Computed values

rev-vdW-DF2 on r²SCAN+rVV10 geometries gives the reaction Si-H + H2O → Si-OH + H2 of one molecule with one Si-H bond in a-SiN:H with 20 at.% H (Si44N62H26 model) (avg. over 3 typical bond sites) (remark: barely checked against measurements; the glass is a bond-switching model; probably about 0.2 eV too low, to judge by coupled cluster on molecules) a transition-state energy (relative to the free gas and the empty glass) of 1.54 eV and an activation barrier (from the molecule's lowest state beside the bond) of 2.18 eV.
transition-state theory on r²SCAN+rVV10 predicts that the reaction [C5H7O2]* + HfCp(NMe2)3 → NMe2* + [C5H7O2]Hf(C5H5)(NMe2)2* (HfCp(NMe2)3 = (cyclopentadienyl)tris(dimethylamido)hafnium) at a full inhibitor layer of acetylacetone (enol) (bound by Hacac → C5H7O2* + ½ H2; 2.7 per nm²) on clean (111) surface of copper (at a gas pressure of 10 Pa, in a 1.48 nm² simulation cell) (remark: not checked against measurements; a product has no bond to the surface, and might desorb; an unconfirmed saddle; with estimated vibrations) has a log10 of the net rate per site in s⁻¹, ignoring competing reactions (150 °C) of -10.7, a log10 of the net rate per site in s⁻¹, ignoring competing reactions (250 °C) of -9.1 and a log10 of the net rate per site in s⁻¹, ignoring competing reactions (350 °C) of -8.1.
r²SCAN on r²SCAN+rVV10 geometries gives the reaction Si-O + HF → Si-F + H-O of one molecule with one Si-O bond in amorphous MgSiO3 (at one 1.59 Å bond picked for a low transition state, with the attacked Si bonded to 4 O, and the leaving O to 1 Si and 2 Mg at angles of 90° and 135° to the bond) (remark: barely checked against measurements; a learned potential made the glass; other bonds change too; probably about 0.2 eV too low, to judge by coupled cluster on molecules; the search is unsure in glasses with a metal; the highest of 2 saddles; includes the molecule's move from another atom, where it may react more easily; the attacked bond doesn't fully break) an activation barrier (from the molecule's lowest state beside the bond) of 0.79 eV.
rev-vdW-DF2 predicts that CHCHCCHC* → CCHCCHC* + H* on Rh(111) has a C-H distance in the transition state (breaking bond) of 1.63 Å, a magnitude of the transition state's imaginary frequency (rigid slab) of 824 cm-1, a net Bader charge on the adsorbate in the transition state of -0.76 e and a zero-point correction to the forward barrier of -0.16 eV.
r²SCAN+rVV10 gives monoclinic (P21/c) ZrO2 with Gd on 12.5% of the cation sites and compensating vacancies on 3.12% of the O sites (stress-free, one quasi-random Zr28Gd4O62 cell) (remark: not checked against measurements; a more distorted form of the stress-free polar phase is lower) an energy relative to the polar Pca21 phase of -25.1 meV per formula unit.
PBEsol gives As at an interstitial site in cubic diamond (C) (net charge: +1, number of unpaired electrons: 2) (remark: from a small supercell, whose images affect the defect strongly) a distance from As to C (the 5th nearest C) of 1.98 Å and a stretching force constant between As and C (the 5th nearest C) of 7.6 eV/Å².
ωB97M-V/SMD//B3LYP-D4 with no outer waters predicts that the aqueous conversion of [Hf(NO3)(OH)(H2O)5]²⁺ (dodecahedral, singlet, ligand bound by 2 O) to [Hf(NO3)(OH)(H2O)6]²⁺ (tricapped trigonal prismatic, singlet, ligand bound by 2 O) (balanced by liquid water; ligand, in any protonation state: nitrate) (remark: not checked against measurements) has a standard Gibbs energy change at 25 °C of 12.5 kJ/mol.
harmonic transition-state theory on RPBE//rev-vdW-DF2 predicts that the reaction Mo((CH3)3CN)2(N(CH3)2)2(NH2)* → Mo((CH3)3CN)2(N(CH3)2)2(NH)* + H* on Mo/N-terminated β-Mo2N(001) has a log10 of the forward rate constant in s⁻¹ (200 °C) of 5.9, a log10 of the forward rate constant in s⁻¹ (300 °C) of 7.4, a log10 of the forward rate constant in s⁻¹ (400 °C) of 8.4 and a log10 of the backward rate constant in s⁻¹ (300 °C, per site at unit coverages) of 2.0.
DD-r²SCAN predicts that P on Si's site next to interstitial H in β-Si3N4 in P63/m (net spin 1 μB at charge -1 and 0 μB at charge -2) (remark: it has rearranged away from the named sites; one charge is never the lowest (negative U)) has a transition level above valence band (-1/-2) of 4.76 eV and a transition level below conduction band (-1/-2) of 2.19 eV.
PBEsol on r²SCAN+rVV10 geometries gives a superlattice of alternating rutile TiO2 and SnO2 layers in the (110) orientation (period: 2 + 1 cation planes, stress: 0, space group: P2/m, axes: ideal rutile, a ≤ b) (remark: not checked against measurements; the rutile cell can't hold a distortion that may lower it) a mean Born effective charge of O along a of -2.56 e, a mean Born effective charge of O along b of -2.52 e and a mean Born effective charge of O along c of -3.17 e.
RPBE on rescaled r²SCAN geometries gives a free-standing wire, 0.44 nm across and running along [001], of PtSi in Pnma, no. 62 (longitudinal transport at 300 K, one 6-atom Pt3Si3 unit per period) (remark: not checked against measurements; partly reconstructed from the ideal cut; gapped, so only thermal carriers conduct and the value is very unsure) a ballistic conductance of 0.0002 G₀, a ballistic conductance per cross-sectional area of 0.0001 ×10¹⁵ S/m², a ratio to the bulk's ballistic conductance per area of 0.0002 and a ratio to the bulk's conductivity (at the same constant relaxation time) of 0.000.
r2SCAN predicts that an O atom (bonded to 1 In and 3 Zn; 3.28 Å from the defect) at an O vacancy (charge 0; the missing O was bonded to 2 In and 2 Zn; nearest metals In at 1.7 Å, Zn at 2.2 Å, In at 2.4 Å, Zn at 2.6 Å and Zn at 3.3 Å) in amorphous InZnO_x (In/Zn = 2/1) (remark: such values missed their lab check; a learned potential made the glass) has a quadrupole coupling C_Q of ¹⁷O of -2.60 MHz and a field-gradient asymmetry η of 0.55.
HSE06 gives Au at an interstitial site in diamond cubic Si (overall spin moment 1 μB when the defect charge is 0, 0 μB when it is -1, metastable arrangement when it is -1) (remark: one charge is never the lowest (negative U); such values missed their lab check) an emission width at 0 K (hole capture at charge -1) of 0.04 eV.
dielectric-dependent r²SCAN hybrid on r²SCAN geometries gives interstitial Mg at the perfect basal screw dislocation in GaN in P63mc (Burgers vector 1/3⟨11-20⟩, line along ⟨11-20⟩, core structure: shuffle set, in the middle of a six-membered ring, one defect per 12.7 Å of line) (remark: the same calculation in r2SCAN missed its lab check in Si) a binding energy to the dislocation (positive if they attract, Fermi level at mid-gap, charge 0 at the core and +2 in the bulk) of 1.76 eV.
LC-ωPBE-D3(BJ)/SMD//B3LYP-D4 predicts that the P-O acid hydrolysis step in PSG wet etching by aqueous H3O⁺ (cluster model PO(OH)2-OSi(OH)3) (associative pathway, 3 additional explicit waters, etchant concentration 1 mol/L) (remark: this method missed its lab check; in ωB97M-V/SMD it lies below a neighboring minimum, so is no barrier from that side; probably too high, as the hydronium must stay beside the bond) has a Gibbs energy of the first transition state relative to the separated reactants (P-O forms and H transfer, 25 °C) of 105.3 kJ/mol.
transition-state theory on r²SCAN+rVV10 gives the reaction MoO2Br2 → MoO2Br* + Br* on clean (111) surface of platinum (at a gas pressure of 10 Pa, in a 1.07 nm² simulation cell) (remark: this method missed its lab check on sticking probabilities; its electronic state is in doubt; the adsorbed molecule has a nearly broken bond) a Arrhenius activation energy of the reaction from the adsorbed state (250 °C) of 0.92 eV, a log10 of the prefactor of the reaction from the adsorbed state in s⁻¹ (250 °C) of 12.7, a log10 of the rate constant of the reaction from the adsorbed state in s⁻¹ (250 °C) of 3.9 and a log10 of the forward rate per site in s⁻¹, ignoring the reverse reaction (250 °C) of 3.7.
ωB97M-V//ωB97X-D3(BJ) predicts that the loss of CO from Fe(CO)3(OH2) to give Fe(CO)2(OH2) in the gas phase (remark: not checked against measurements; spin-contaminated) has a bond dissociation energy at 0 K of 1.30 eV.
ωB97X-D3(BJ) gives gaseous NbCl5(NH3)⁻ (doublet, anion of: amminepentachloroniobium) a zero-point energy of 1.227 eV.
r²SCAN+rVV10 predicts that a surface Si atom (bonded to 4 Ni and Si, and to Si of the adsorbate; 0.1 Å above the adsorbate-free surface's top heavy atom) beside reacted SiF4 (split into F3Si (on Si) and F (on Si)) on clean NiSi(010) (Pnma setting, b the shortest axis) (coverage 0.89 × 10¹⁴ cm⁻²) (remark: the thin slab distorts; the surface is metastable, as it has a lower form; other products may be lower) has a shortest bond length Si-Ni of 2.27 Å, a longest bond length Si-Ni of 2.44 Å, a bond length Si-Si of 2.47 Å and a bond length Si-Si (to the adsorbate) of 2.33 Å.
r2SCAN predicts that an O atom (bonded to 3 In and 1 Zn; 3.04 Å from the defect) at interstitial H (charge +1; as a hydroxyl; nearest metals Zn at 2.5 Å, In at 2.6 Å, In at 2.9 Å, In at 3.1 Å and Ga at 3.2 Å) in amorphous In-Ga-Zn oxide (In:Ga:Zn = 4:2:3) (remark: such values missed their lab check; a learned potential made the glass) has a quadrupole coupling C_Q of ¹⁷O of 2.03 MHz and a field-gradient asymmetry η of 0.62.
PBEsol on r²SCAN geometries gives one Mo interstitial in carbon-doped oxide (SiCOH) with one in four bridges being CH2 (mean over the most stable site of each cell) (remark: not checked against measurements; the glass is a bond-switching model; this method may prefer other sites) a transition level above valence band (+1/0) of 2.33 eV.
r²SCAN+rVV10 on rev-vdW-DF2 geometries gives an ordered monolayer of the phosphonic acid C4H11O3P (R-PO(OH)2 → RPO3* + H2, R = butyl) on bare TiN(100) surface (grafting density 3.2 molecules/nm², 2 per simulation cell) (remark: not checked against measurements) a reaction energy per molecule (from the uncoated surface and the gas, negative if favourable) of -3.73 eV and a work function of the uncoated surface of 2.79 eV.
HSE06 gives O interstitial in a metal–insulator–metal stack of amorphous Al2O3 with Ru(0001) electrodes (in the electrode, 3.5 Å from interface 1, 10.5×10¹³ cm⁻²) (remark: one site in one model; run without spin; only its sign was checked against measurements) a shift of the electron barrier (positive if the effective work function rises) of -0.02 eV.
transition-state theory on rev-vdW-DF2//r²SCAN+rVV10 gives the reaction O-AlMeCl* + H2O → O-AlCl(OH)* + CH4 (co-reactant's ligand exchange; following O-H* + AlMe2Cl → O-AlMeCl* + CH4; the grafted Al is bonded to one O and two OH of the surface) on hydroxylated α-Al2O3(0001), with 15.3 bridging OH per nm² (1.37 nm² cell) (remark: r2SCAN+rVV10 missed its lab check on barriers) a log10 of the rate of crossing the barrier in s⁻¹ (from the gas at 1 Torr, per free site, 100 °C) of 1.2, a log10 of the rate of crossing the barrier in s⁻¹ (from the gas at 1 Torr, per free site, 200 °C) of 1.3, a log10 of the rate of crossing the barrier in s⁻¹ (from the gas at 1 Torr, per free site, 300 °C) of 1.4, a log10 of the rate of crossing the barrier in s⁻¹ (from the gas at 1 Torr, per free site, 400 °C) of 1.5, a log10 of the rate constant of crossing the barrier in s⁻¹ (from the adsorbed state, 100 °C) of 4.0 and a log10 of the rate constant of crossing the barrier in s⁻¹ (from the adsorbed state, 200 °C) of 5.7.
harmonic transition-state theory on rev-vdW-DF2 gives decomposition of adsorbed CH2NH to adsorbed CH2 and adsorbed NH on Al/Rh-terminated RhAl(110) (remark: this method missed its lab check on barriers) a log10 of the forward rate constant in s⁻¹ (200 °C) of 3.4, a log10 of the forward rate constant in s⁻¹ (300 °C) of 5.2, a log10 of the forward rate constant in s⁻¹ (400 °C) of 6.4, a log10 of the backward rate constant in s⁻¹ (300 °C, per site at unit coverages) of 3.8 and a log10 of the reaction probability per collision from the gas (300 °C) of -1.1.
HSE06+D3(BJ) gives an O vacancy near the interface between amorphous SiO2 and monolayer MoS2, SiO2 on top (a-SiO2 side, 1.8 Å from interface 1, site with 2 Si nearest neighbors) (remark: one site in one model) a net spin moment (charge state +2) of 0.00 μB and a shortest distance across the vacancy, Si-Si (charge state +2) of 4.89 Å.
LDA predicts that Ga-Lu co-doped wurtzite AlN with 4.17% Ga and 4.17% Lu on the cation sites (fully relaxed, single Al44Ga2Lu2N48 SQS, single domain) (remark: not checked against measurements) has an elastic constant C11 of 374 GPa, an elastic constant C12 of 144 GPa, an elastic constant C13 of 117 GPa, an elastic constant C33 of 348 GPa and an elastic constant C44 of 109 GPa.
rev-vdW-DF2 predicts that acetylacetone (enol) adsorbed on Ru(0001), with a quarter layer of O in hcp hollows (2×2) (coverage 0.99 per nm², intact) (remark: not checked against measurements) has an adsorption energy (negative if bound) of -1.06 eV.
r²SCAN with HSE06 band edges predicts that a Sc substitutional on La in hexagonal La2O3 (remark: a further charge may be stable) has a lowest stable charge of -1 e.
r²SCAN on r²SCAN+rVV10 geometries predicts that the reaction Si-CH3 + HF → Si-F + CH4 of one molecule with one Si-CH3 bond in a-SiCN:H (39 at.% H, Si36N22C28H54) (single site chosen for a low-energy transition state: bond length 1.86 Å, Si under attack with 2 N and 2 C neighbors, departing C with 3 H and 1 Si neighbors and angles to the bond of 110°, 111° and 112°) (remark: the same calculation in r2SCAN+rVV10 missed its lab check on reaction energies; the glass is a bond-switching model) has a reaction energy (from the free gas and the empty glass, with the by-product removed to the gas, negative if favourable) of -1.71 eV.
HSE06 on r²SCAN geometries gives an O atom (bonded to 3 In; 2.98 Å from the defect) at an O vacancy holding one H (charge +1; as H on metal; the missing O was bonded to 1 In and 2 Zn; nearest metals In at 1.8 Å, Zn at 2.1 Å, Zn at 2.7 Å, In at 3.6 Å and In at 3.6 Å) in amorphous In-Zn oxide (In:Zn = 5:1) (remark: such values missed their lab check; a learned potential made the glass) a quadrupole coupling C_Q of ¹⁷O of 5.91 MHz.
r2SCAN predicts that O at an interstitial site in NiAl in Pm-3m, no. 221 (remark: not checked against measurements) has a formation energy relative to that of O's most stable site (extreme Ni-rich limit, where a native defect costs no energy) of 0.44 eV, a formation energy relative to that of O's most stable site (extreme Al-rich limit, where a native defect costs no energy) of 1.47 eV and a formation energy relative to that of O's most stable site (chemical potentials midway between their two extremes) of 0.95 eV.